Si(111), with one H on each top Si atom, etch step (*Si)3Si(OCH3) + H2O(g) → (*Si)2Si(OCH3)(OH) + *SiH (H2O breaking the Si-Si back bond), 1.15 nm² cell by r²SCAN+rVV10 -> length of the new Si-O bond in the product 1.67 Å, length of the new Si-H bond in the product 1.50 Å